Simulation summary

crystal & case & method & remark & initial-state energy (molecule next to the bond) referenced to the free gas and the bare glass [eV] \\
\hline
vitreous Si$_{2}$N$_{2}$O & reaction Si-O + H2 → Si-H + H-O of one molecule with one Si-O bond, for one representative 1.65 Å Si–O bond, attacked Si coordinated by 1 O and 3 N, leaving O by 2 Si, Si–O–Si angle 115° & r²SCAN+rVV10 & not checked against measurements; a learned potential made the glass & 0.50 \\
porous OSG (SiCOH) with CH3/Si = 2/3 (Si$_{27}$C$_{18}$O$_{45}$H$_{54}$ cell) & reaction Si-CH3 + HCl → Si-Cl + CH4 of one molecule with one Si-CH3 bond, single typical site: bond length 1.83 Å, Si under attack with 3 O and 1 C neighbors, departing C with 3 H and 1 Si neighbors and angles to the bond of 110°, 111° and 111° & rev-vdW-DF2 on r²SCAN+rVV10 geometries & not checked against measurements; the glass is a bond-switching model & -0.39 \\
phosphosilicate glass with one P to eight Si (modelled as Si32P4O74) & reaction Si-O + HCl → Si-Cl + H-O of one molecule with one Si-O bond, at one 1.61 Å bond picked as typical, with the attacked Si bonded to 4 O, and the leaving O to 2 Si at an angle of 158° to the bond & r²SCAN on r²SCAN+rVV10 geometries & not checked against measurements; the glass is a bond-switching model & -0.05 \\
amorphous CaMgSi2O6 & reaction Si-O + H2O → Si-OH + H-O of one molecule with one Si-O bond, at one 1.61 Å bond picked for a low transition state, with the attacked Si bonded to 4 O, and the leaving O to 1 Si and 3 Ca at angles of 94°, 105° and 136° to the bond & rev-vdW-DF2 on r²SCAN+rVV10 geometries & not checked against measurements; a learned potential made the glass; other bonds change too; the search is unsure in glasses with a metal & -0.61 \\
hydrogenated amorphous SiC with 42 atomic percent hydrogen (simulated as Si$_{40}$C$_{44}$H$_{60}$) & reaction Si-CH3 + H2 → Si-H + CH4 of one molecule with one Si-CH3 bond, one representative site: d(Si–C) = 1.86 Å, attacked Si neighbors 4 C, leaving C neighbors 3 H + 1 Si, ∠Si–C–X = 107°, 113°, 114° from this bond & rev-vdW-DF2 on r²SCAN+rVV10 geometries & not checked against measurements; the glass is a bond-switching model & -0.02 \\
amorphous SiO_x (x = 1.5) in a supercell of composition Si$_{44}$O$_{66}$ & reaction Si-O + HF → Si-F + H-O of one molecule with one Si-O bond, at one 1.65 Å bond picked for a low product, with the attacked Si bonded to 2 O and 2 Si, and the leaving O to 2 Si at an angle of 153° to the bond & r²SCAN on r²SCAN+rVV10 geometries & not checked against measurements; the glass is a bond-switching model & -0.29 \\
vitreous Si$_{3}$N$_{4}$ & reaction Si-N + H2 → Si-H + H-N of one molecule with one Si-N bond, one bond chosen for a low-lying TS, d(Si–N) = 1.79 Å, ∠Si–N–Si = 108° and 123° from this bond, 4 N on the attacked Si, 3 Si on the leaving N & r²SCAN on r²SCAN+rVV10 geometries & not checked against measurements; a learned potential made the glass & 0.97 \\
silicon (amorphous, hydrogenated, 10 at.% H, cell formula H$_{12}$Si$_{108}$) & reaction Si-Si + H2O → Si-OH + H-Si of one molecule with one Si-Si bond, scission of a representative 2.34 Å Si–Si bond, attacked end attached to 4 Si, leaving end to 4 Si at 106°, 106° and 109° relative to the scissile bond & rev-vdW-DF2 on r²SCAN+rVV10 geometries & not checked against measurements; a learned potential made the glass; some cells of the glass have a lower form & 1.04 \\
amorphous silicon oxycarbide with 9% C and no H (modelled as Si42C10O64) & reaction Si-C + NH3 → Si-NH2 + H-C of one molecule with one Si-C bond, at one 1.97 Å bond picked as typical, with the attacked Si bonded to 3 O and 1 C, and the leaving C to 4 Si at angles of 100°, 110° and 111° to the bond & PBE0-D3(BJ) on r²SCAN+rVV10 geometries & not checked against measurements; the glass is a bond-switching model; other bonds change too & 1.38 \\
vitreous MgAl$_{2}$O$_{4}$ & reaction Al-O + H2O → Al-OH + H-O of one molecule with one Al-O bond, one typical site, d(Al–O) = 1.91 Å, ∠Al–O–X = 91°, 95° and 166° to this bond, attacked Al coordination 6 O, leaving O coordination 3 Al + 1 Mg & PBE0-D3(BJ) on r²SCAN+rVV10 geometries & not checked against measurements; a learned potential made the glass; other bonds change too; the search is unsure in glasses with a metal & -0.63 \\
amorphous Al2SiO5 & reaction Al-O + HF → Al-F + H-O of one molecule with one Al-O bond, at one 1.72 Å bond picked for a low transition state, with the attacked Al bonded to 4 O, and the leaving O to 1 Si and 1 Al at an angle of 121° to the bond & r²SCAN on r²SCAN+rVV10 geometries & not checked against measurements; a learned potential made the glass; the search is unsure in glasses with a metal & -0.44 \\
a-SiCN:H with 39 at.% H (modeled as Si$_{36}$N$_{22}$C$_{28}$H$_{54}$) & reaction Si-C + NH3 → Si-NH2 + H-C of one molecule with one Si-C bond, single typical site: bond length 1.85 Å, Si under attack with 1 N and 3 C neighbors, departing C with 1 H and 3 Si neighbors and angles to the bond of 104°, 111° and 116° & PBE0-D3(BJ) on r²SCAN+rVV10 geometries & not checked against measurements; the glass is a bond-switching model & -0.38 \\
amorphous silicon oxyfluoride (SiOF) whose F atomic fraction is 7% (represented by Si$_{36}$F$_{8}$O$_{68}$) & reaction Si-O + H2O → Si-OH + H-O of one molecule with one Si-O bond, attack on Si bonded to 4 O, cleaving one typical 1.62 Å bond to O that bridges 2 Si at 150° & PBE0-D3(BJ) on r²SCAN+rVV10 geometries & not checked against measurements; the glass is a bond-switching model & -0.38 \\
amorphous Hf2Si2O5N2 & reaction Si-N + NH3 → Si-NH2 + H-N of one molecule with one Si-N bond, at one 1.69 Å bond picked as typical, with the attacked Si bonded to 2 O and 2 N, and the leaving N to 3 Si at angles of 120° and 151° to the bond & r²SCAN on r²SCAN+rVV10 geometries & not checked against measurements; a learned potential made the glass; other bonds change too; the search is unsure in glasses with a metal & -1.32 \\
amorphous SiN:H containing 20 at.% hydrogen (modeled as Si$_{44}$N$_{62}$H$_{26}$) & reaction Si-H + CH3OH → Si-OCH3 + H2 of one molecule with one Si-H bond, single 1.47 Å bond chosen as typical, d(Si–H) = 1.47 Å and d(Si–N) = 1.70, 1.73, 1.78 Å at the attacked Si, leaving H coordinated to 1 Si & r²SCAN+rVV10 & not checked against measurements; the glass is a bond-switching model & 0.40 \\
organosilica glass (SiCOH) with equimolar CH3 and Si (model composition Si$_{22}$C$_{22}$O$_{33}$H$_{66}$) & reaction Si-O + HBr → Si-Br + H-O of one molecule with one Si-O bond, at one 1.64 Å bond picked for a low transition state, with the attacked Si bonded to O at 1.61, O at 1.64, O at 1.64 and C at 1.84 Å, and the leaving O to 2 Si at an angle of 127° to the bond & rev-vdW-DF2 on r²SCAN+rVV10 geometries & not checked against measurements; the glass is a bond-switching model & -0.50 \\
SiOCN (amorphous, 11 at% H, model formula Si$_{40}$O$_{40}$N$_{18}$C$_{10}$H$_{14}$) & reaction Si-O + HF → Si-F + H-O of one molecule with one Si-O bond, one site chosen for a low-lying TS, d(Si–O) = 1.63 Å, ∠Si–O–Si = 144°, 4 O on the attacked Si, 2 Si on the leaving O & r²SCAN on r²SCAN+rVV10 geometries & not checked against measurements; the glass is a bond-switching model & -0.45 \\
organosilicate glass (SiCOH) with one methyl group to three Si (modelled as Si30C10O55H30) & reaction Si-CH3 + H2O → Si-OH + CH4 of one molecule with one Si-CH3 bond, at one 1.83 Å bond picked for a low transition state, with the attacked Si bonded to 3 O and 1 C, and the leaving C to 3 H and 1 Si at angles of 109°, 111° and 113° to the bond & r²SCAN on r²SCAN+rVV10 geometries & not checked against measurements; the glass is a bond-switching model & -0.21 \\
hydrogenated amorphous silicon carbonitride (SiCN:H) with 21% H (modelled as Si46N32C26H28) & reaction Si-N + HF → Si-F + H-N of one molecule with one Si-N bond, at one 1.81 Å bond picked for a low transition state, with the attacked Si bonded to 2 N and 2 C, and the leaving N to 3 Si at angles of 95° and 130° to the bond & rev-vdW-DF2 on r²SCAN+rVV10 geometries & not checked against measurements; the glass is a bond-switching model; this glass's gap and easiest reactions may be those of defects & -0.22 \\
vitreous InGaZnO$_{4}$ & reaction Ga-O + H2 → Ga-H + H-O of one molecule with one Ga-O bond, breaking one 1.84 Å bond picked to give a low-energy product, where the target Ga has 4 bonds to O and the outgoing O has 2 to Ga and 1 to Zn, the breaking one meeting the others at 89° and 96° & rev-vdW-DF2 on r²SCAN+rVV10 geometries & not checked against measurements; a learned potential made the glass; the search is unsure in glasses with a metal & 1.04 \\
amorphous Al2O3 & reaction Al-O + NH3 → Al-NH2 + H-O of one molecule with one Al-O bond, at one 1.88 Å bond picked for a low transition state, with the attacked Al bonded to 5 O, and the leaving O to 3 Al at angles of 94° and 131° to the bond & rev-vdW-DF2 on r²SCAN+rVV10 geometries & not checked against measurements; a learned potential made the glass; other bonds change too; the search is unsure in glasses with a metal & -0.64 \\
BPSG with an atomic ratio B:P:Si = 3:2:14 (modeled as Si$_{28}$B$_{6}$P$_{4}$O$_{75}$) & reaction B-O + H2O → B-OH + H-O of one molecule with one B-O bond, for cleavage of one typical 1.35 Å bond between the B under attack (bound to 3 O) and the departing O (bound to 1 B and 1 Si, bond angle 142°) & rev-vdW-DF2 on r²SCAN+rVV10 geometries & not checked against measurements; the glass is a bond-switching model & -0.46 \\
a-SiO$_{2}$ with OH:Si = 1:6 (Si$_{36}$O$_{75}$H$_{6}$ cell) & reaction Si-O + HF → Si-F + H-O of one molecule with one Si-O bond, attack on Si bonded to 4 O, cleaving one typical 1.61 Å bond to O that bridges 2 Si at 156° & rev-vdW-DF2 on r²SCAN+rVV10 geometries & not checked against measurements; the glass is a bond-switching model & -0.10 \\
amorphous silicon nitride with excess silicon and 13 at.% incorporated H (SiN:H, simulated as Si$_{52}$N$_{56}$H$_{16}$) & reaction Si-Si + HF → Si-F + H-Si of one molecule with one Si-Si bond, selected typical bond: 2.34 Å, target Si coordination: 3 N and 1 Si, leaving Si coordination: 3 N and 1 Si, angles to the bond at the leaving atom: 94°, 101°, 129° & PBE0-D3(BJ) on r²SCAN+rVV10 geometries & not checked against measurements; the glass is a bond-switching model & -0.25 \\